DFT results

Within r2SCAN+rVV10, a sheet of Co2NiTe6 (P-31m) (1 layer) is found to have an average nearest-neighbour interatomic distance of 2.539 Å, a distance between the outermost atomic planes of 2.885 Å and an a-axis length of 6.280 Å.

The (112̄0) face of hexagonal CaNiSi₂ (P6₃/mmc) (film thickness 7.7 Å) was studied in r²SCAN, where its average nearest-neighbour interatomic distance equals 2.466 Å, its distance between the top and bottom atomic planes of the slab equals 5.986 Å and its minimum nearest-neighbour distance equals 2.253 Å.

Within r²SCAN, the (010) surface of Sc3FeC4 (Immm) (6.5 Å film) is found to have an average nearest-neighbour interatomic distance of 1.802 Å, a distance between the top and bottom atomic planes of the slab of 5.492 Å and a minimum nearest-neighbour distance of 1.336 Å.

Within r²SCAN, the (1 0 1) face of tetragonal V₈W (I4/mmm) (film thickness 8.5 Å) is found to have an average nearest-neighbour interatomic distance of 2.466 Å, a distance between the top and bottom atomic planes of the slab of 7.160 Å and a minimum nearest-neighbour distance of 2.387 Å.

A (001) film of Mn2Zn5 (about 10 Å thick ({11-23} on the underlying hexagonal axes), with Fe for the outermost Mn) was studied in GGA-PBEsol, where its average nearest-neighbour interatomic distance equals 2.512 Å, its distance between the outermost atomic planes equals 9.335 Å and its substituent–host nearest-neighbor distance in the film equals 2.385 Å.

The (112̄0) face of rhombohedral Cu₃Al₄ (R3̄m) (film thickness 5.6 Å) was studied in r²SCAN, where its average nearest-neighbour interatomic distance equals 2.458 Å, its distance between the top and bottom atomic planes of the slab equals 4.231 Å and its minimum nearest-neighbour distance equals 2.411 Å.

Within r²SCAN, the (0 1 0) face of monoclinic SnSi₆C (Cm) (film thickness 7.3 Å) is found to have an average nearest-neighbour interatomic distance of 2.120 Å, a distance between the top and bottom atomic planes of the slab of 6.348 Å and a minimum nearest-neighbour distance of 1.788 Å.

The (101̄0) face of hexagonal CaIrSn (P6̄2m) (film thickness 18.6 Å) was studied in r²SCAN, where its average nearest-neighbour interatomic distance equals 2.774 Å, its distance between the top and bottom atomic planes of the slab equals 17.44 Å and its minimum nearest-neighbour distance equals 2.593 Å.